{"compound": "H-terminated Si(100)-(2×1), one H per surface dimer atom", "system": "trimethoxy(propyl)silane adsorbed, simulation cell cross-section 1.18 nm²", "method": "r2SCAN+rVV10", "change in the cell's dipole moment on adsorption (positive if its positive end points outward) [e Å]": 0.25, "zero-point correction to the adsorption energy [eV]": 0.01, "harmonic entropy of adsorption (250 °C, 1 bar) [J/(mol K)]": -190}
{"compound": "reaction Ti(N(CH3)2)2(NH2)Cl* → Ti(N(CH3)2)2(NH2)* + Cl* on N/Ti-terminated TiN(100)", "method": "harmonic transition-state theory on RPBE//rev-vdW-DF2", "remark": "a lower minimum than the products' lies just after the saddle", "log10 of the backward rate constant in s⁻¹ (300 °C, per site at unit coverages)": 13.1}
{"compound": "H at the [001] Σ13 (510) symmetric tilt grain boundary in fcc Cu", "system": "one solute per 0.98 nm² of boundary area", "method": "r²SCAN", "remark": "only its sign was checked against measurements", "Rice-Wang change in the work of separation per solute atom (negative if embrittling) (solute left where the cleavage finds it) [eV]": -0.38, "change in the work of separation per area (solute left where the cleavage finds it) [J/m²]": -0.06}
{"compound": "adsorbed Mo monomer on compressively strained Co(0001) (3%, biaxial)", "method": "r2SCAN+rVV10", "remark": "this method missed its lab check on metal adatoms", "adsorption energy from the free atom (negative if bound) [eV]": -3.384}
{"compound": "Ti(0001) with 3.4 Br per nm² on its terrace", "system": "etch step *TiBr + *Br → TiBr2(g) (the Ti is an adatom, and takes Br from the terrace), 1.19 nm² cell", "method": "transition-state theory on RPBE//r2SCAN+rVV10", "remark": "not checked against measurements; a higher saddle may lie on the way; its electronic state is in doubt; r2SCAN+rVV10's magnetism here may be an artefact; the products lie above the transition state", "log10 of the rate constant of crossing the barrier in s⁻¹ (25 °C)": 11.4, "log10 of the rate constant of crossing the barrier in s⁻¹ (250 °C)": 11.9, "log10 of the rate constant of crossing the barrier in s⁻¹ (600 °C)": 12.2}
{"compound": "the reaction CH3C(C)C(CH2)CH3* + O* → CH3C(CH2)C(C)CH2* + OH* on Ru(10-15)", "method": "RPBE//rev-vdW-DF2", "activation barrier from the separately adsorbed reactants [eV]": 1.28}
{"compound": "orthorhombic PtSi", "space_group": "Pnma", "system": "jump of one matrix silicon atom into an adjacent vacant silicon site, jump vector (-0.5, 0, 0.33) in fractional coordinates, jump length 3.41 Å", "method": "PBEsol + a wind-force scattering model", "remark": "the same calculation in r2SCAN missed its lab check; the crystal distorts easily, so it may depend on the cell; its sign is often wrong in transition metals", "electron-wind coefficient K, the wind's effective charge times the resistivity (negative if pushed along the electron flow) (current along the jump) [μΩ cm]": -32, "electron-wind coefficient K, the wind's effective charge times the resistivity (negative if pushed along the electron flow) (current along a) [μΩ cm]": -49, "electron-wind coefficient K, the wind's effective charge times the resistivity (negative if pushed along the electron flow) (current along c) [μΩ cm]": 1}
{"compound": "dried a-SiO2 with strained, exposed Si atoms and 1.4 free OH groups per nm²", "system": "C atom (in C6H16NSi; bonded to H, N and 2 C; one of 2 alike) of reacted SiH3(NiPr2) (split into C6H16NSi (on O) and H (on Si)), adsorbed at a surface density of 0.69 × 10¹⁴ per cm²", "method": "r2SCAN ΔSCF on r2SCAN+rVV10 geometries", "remark": "not checked against measurements; one small patch, and a learned potential made the glass; the surface is metastable, as it has a lower form; other products may be lower", "core-level C 1s binding-energy shift (relative to C bonded to H, N and 2 C in gaseous SiH3(NiPr2)) [eV]": -0.12, "initial-state part of the C 1s shift (relative to C bonded to H, N and 2 C in gaseous SiH3(NiPr2)) [eV]": 0.46, "final-state (screening) part of the C 1s shift (relative to C bonded to H, N and 2 C in gaseous SiH3(NiPr2)) [eV]": -0.58}
{"compound": "isolated slab of 14 cation layers cleaved from bulk α-Ga2O3 (corundum, R-3c) along the (01-12) plane", "system": "indexing cell: 5.0 × 5.0 × 13.4 Å, adsorbates: none", "method": "r2SCAN+rVV10", "remark": "not checked against measurements", "mean bond length in cation layer 1 (counted from the surface, mean of both faces) [Å]": 1.940, "mean bond length in cation layer 2 (counted from the surface, mean of both faces) [Å]": 1.995, "mean bond length in cation layer 3 (counted from the surface, mean of both faces) [Å]": 1.977, "mean bond length in cation layer 4 (counted from the surface, mean of both faces) [Å]": 1.983, "mean bond length in cation layer 5 (counted from the surface, mean of both faces) [Å]": 1.985, "mean bond length in cation layer 6 (counted from the surface, mean of both faces) [Å]": 1.984}
{"compound": "hydroxylated (0001) surface of α-Al2O3 at a bridging OH coverage of 15.3 nm⁻²", "system": "band of the symmetric Si-C stretch of CH3 bonded to Si (one mode per cell) at the reacting site after the step O-H* + SiMe3(NMe2) → O-SiMe3* + HNMe2, supercell cross-section 1.4 nm²", "method": "GGA-PBEsol", "remark": "such values missed their lab check in r2SCAN+rVV10; the product may have lower forms", "harmonic wavenumber [cm-1]": 628}
{"compound": "fully strained (unrelaxed in-plane) epitaxial Ir layer on Ta(110)", "system": "3 ML film", "method": "r2SCAN+rVV10", "work function [eV]": 5.62, "shortest distance from the first layer to substrate Ta [Å]": 2.63, "Bader charge per atom of the first layer [e]": -0.58, "magnitude of the top layer's Hirshfeld spin moment per atom [μB]": 0.00, "top layer's d-band centre relative to the Fermi level [eV]": -1.92}
{"compound": "GaP", "system": "H in an interstitial position (H_i), net charge -1 e", "method": "r2SCAN + T-matrix", "remark": "not checked against measurements; the defect's scattering is probably a little low; a weak resonance can come from the cell's size", "resonant phonon-scattering frequency [THz]": 1.9}
{"compound": "θ-TaN(0001), with a full layer of NH in the places of the next N", "method": "r2SCAN+rVV10", "remark": "an idealized termination", "work function [eV]": 3.0}
{"compound": "bare (10-10)-oriented GaN substrate", "system": "etch step NF3(g) → 3 F (each on 1 Ga) + N (on 1 N), which frees N2 (NF3 breaking its N-F bond), supercell cross-section 0.99 nm²", "method": "HSE06-D3(BJ)//r2SCAN+rVV10", "calculated gap of the thin slab with its surface states (before the step) [eV]": 2.82, "highest occupied level of the slab (before the step, relative to vacuum) [eV]": -6.32, "lowest unoccupied level of the slab (before the step, relative to vacuum) [eV]": -3.50, "calculated gap of the thin slab with its surface states (at the transition state) [eV]": 1.55, "calculated gap of the thin slab with its surface states (with the products adsorbed) [eV]": 2.58}
{"compound": "amorphous ternary oxide containing indium and gallium in a mole ratio of 1 to 1", "system": "O atom (bonded to 3 In and 1 Ga at 1.93 to 2.43 Å), defect-free, melt-quenched sample 2", "method": "r2SCAN with semicore states", "remark": "such values missed their lab check; a learned potential made the glass", "quadrupole coupling C_Q of ¹⁷O [MHz]": -4.13}
{"compound": "bare molybdenum(110)", "system": "reaction MoO2Cl2 → MoO2Cl2* (between the inhibitors) at a full inhibitor layer of butylamine (bound by BuNH2 → C4H10N* + ½ H2; 5.9 per nm²), simulation cell cross-section 1.54 nm²", "method": "rev-vdW-DF2//r2SCAN+rVV10", "remark": "not checked against measurements; the inhibitors move aside, over an unknown barrier", "reaction energy (from the separated reactants to the adsorbed products) [eV]": -2.25}
{"compound": "GaCl3 adsorption on clean Ia-3 In2O3(111)", "system": "molecular adsorbate, areal density 0.56 nm⁻²", "method": "r2SCAN+rVV10", "deformation energy of the surface [eV]": 0.46, "deformation energy of the adsorbate [eV]": 0.97, "interaction energy of the deformed adsorbate and surface [eV]": -4.30, "nonlocal dispersion term of the adsorption energy [eV]": -0.39, "zero-point energy change on adsorption [eV]": 0.02, "highest harmonic wavenumber of the adsorbate [cm-1]": 441}
{"compound": "Rh", "system": "Cr on a lattice site (Cr_Rh)", "method": "r²SCAN", "local moment on the solute [μB]": 2.5, "change in the total moment from the defect [μB]": 0.5}
{"compound": "interstitial O near the interface of amorphous Al2O3 on amorphous InGaZn4O7", "system": "5.4 Å into the amorphous Al2O3 from interface 2, bonded to 1 O at charge +2, bonded to 4 Al at charge -2", "method": "HSE", "remark": "one site in one model; a metastable level; the glass itself may hold the carrier; this method missed its lab check", "transition level above valence band of amorphous InGaZn4O7 (+2/+1) [eV]": 0.92, "transition level below conduction band of amorphous InGaZn4O7 (+2/+1) [eV]": 1.55, "transition level above valence band of amorphous Al2O3 (+2/+1) [eV]": 0.72, "transition level below conduction band of amorphous Al2O3 (+2/+1) [eV]": 4.72}
{"compound": "clean Ag(100) surface after uptake of 12.0 Cl atoms/nm²", "system": "1.33 nm^2 surface supercell", "method": "rev-vdW-DF2//r2SCAN+rVV10", "remark": "a rebuilt layer, which a real surface needn't reach; r2SCAN+rVV10 missed its lab check on level shifts", "work function [eV]": 5.77, "change in work function from the unmodified surface [eV]": 1.24}
{"compound": "the gas-phase dissociative electron attachment e⁻ + SiF3(NiPr2) → SiF2(NiPr2)⁻ + F", "method": "ωB97M-V//ωB97X-D3(BJ)", "remark": "not checked against measurements", "thermochemical threshold energy at 0 K [eV]": 5.17}
{"compound": "gas-phase dissociative electron attachment e⁻ + Mg(thd)2 → Mg(thd) + thd⁻", "system": "thd: 2,2,6,6-tetramethyl-3,5-heptanedionato", "method": "r2SCAN-D4//ωB97X-D3(BJ)", "remark": "not checked against measurements", "thermochemical threshold energy at 0 K [eV]": 2.59}
{"compound": "cyclo[CH2CHCHCHCHCH]* decomposition to C6H6* and adsorbed atomic hydrogen on the (111) surface of iridium", "method": "r2SCAN+rVV10//rev-vdW-DF2", "remark": "the same calculation in rev-vdW-DF2 missed its lab check", "activation barrier from the adsorbed reactant [eV]": 0.41}
{"compound": "CuAu-type InGaAs2", "system": "Ga antisite on the As site (Ga_As), alloy with ordered site occupancies, energetically preferred defect structure taken separately for each charge", "method": "r²SCAN", "remark": "one charge would lose its carrier to a band; not checked against measurements", "transition level above valence band (0/-1) [eV]": 0.35, "pressure coefficient of the transition level's height above the valence band (0/-1) [meV/GPa]": 11, "pressure coefficient of the transition level's depth below the conduction band (0/-1) [meV/GPa]": 85}
{"compound": "gaseous SiCl3(O2CH)⁺", "system": "doublet, cation of: trichloro(formato)silane", "method": "ωB97X-D3(BJ)", "Hirshfeld charge on the Si atom [e]": 0.48, "least positive Hirshfeld charge on one Cl atom [e]": 0.03, "most positive Hirshfeld charge on one Cl atom [e]": 0.15, "Hirshfeld charge on the formato ligand [e]": 0.30, "Hirshfeld spin population on the Si atom": 0.01, "lowest Hirshfeld spin population on one Cl atom": 0.00}
{"compound": "surface step SiCl(ads) → Cl(ads) + Si(ads) on TaSi2(10-12) with Si termination", "method": "optB88-vdW//rev-vdW-DF2", "remark": "not checked against measurements", "reaction energy (each species adsorbed separately) [eV]": -0.16}
{"compound": "SnO2 (P42/mnm) with F on 1.56% of the O sites (8.6×10²⁰ cm⁻³)", "system": "periodic array of neutral dopants, at the undoped r2SCAN lattice, no spin-orbit coupling", "method": "TASK on r2SCAN geometries", "remark": "not checked against measurements", "Fermi level above the conduction band edge (undoped host with as many electrons in jellium) [eV]": 1.040}
{"compound": "SiCl adlayer on the Si-terminated Mo3Si (110) facet", "system": "cell cross-section 1.35 nm^2", "method": "r2SCAN+rVV10//rev-vdW-DF2", "remark": "not checked against measurements", "mean formation energy per adsorbate (0.7 per nm², against SiH4(g), HCl(g) and H2(g)) [eV]": -1.52, "mean formation energy per adsorbate (3.0 per nm², against SiH4(g), HCl(g) and H2(g)) [eV]": -1.63, "mean formation energy per adsorbate (4.4 per nm², against SiH4(g), HCl(g) and H2(g)) [eV]": -1.57, "mean formation energy per adsorbate (5.9 per nm², against SiH4(g), HCl(g) and H2(g)) [eV]": -1.50, "mean formation energy per adsorbate (7.4 per nm², against SiH4(g), HCl(g) and H2(g)) [eV]": -1.43, "mean formation energy per adsorbate (8.9 per nm², against SiH4(g), HCl(g) and H2(g)) [eV]": -1.29}
{"compound": "surface decomposition of CH3CH2CH* to CH3CH2C* + H* on the Si termination of NiSi2(111)", "method": "optB88-vdW//rev-vdW-DF2", "remark": "not checked against measurements", "reaction energy (each species adsorbed separately) [eV]": 0.50}
{"compound": "the gas-phase ion-pair formation e⁻ + Ca(O2CH)2 → Ca(O2CH)⁺ + O2CH⁻ + e⁻", "method": "ωB97M-V//ωB97X-D3(BJ)", "remark": "not checked against measurements", "thermochemical threshold energy at 0 K [eV]": 7.76}
{"compound": "gas-phase reaction TiCl3(NH2) → TiCl2(NH2) + Cl", "method": "a collision-limit estimate on ωB97M-V//PBE0-D3(BJ)", "remark": "not checked against measurements", "log10 of an upper bound on the high-pressure rate constant in s⁻¹ (200 °C)": -24.1, "log10 of an upper bound on the high-pressure rate constant in s⁻¹ (300 °C)": -17.1, "log10 of an upper bound on the high-pressure rate constant in s⁻¹ (400 °C)": -12.1}
{"compound": "Be + Xe system (two neutral atoms in free space)", "system": "ΔE = E_pair − ΣE_atom, lowest electronic state identified", "method": "scalar-relativistic LDA", "remark": "not checked against measurements", "interaction energy (2.6 Å apart) [eV]": 0.323, "interaction energy (2.8 Å apart) [eV]": 0.135, "interaction energy (3 Å apart) [eV]": 0.027, "interaction energy (3.25 Å apart) [eV]": -0.039, "interaction energy (3.5 Å apart) [eV]": -0.061, "interaction energy (3.75 Å apart) [eV]": -0.062}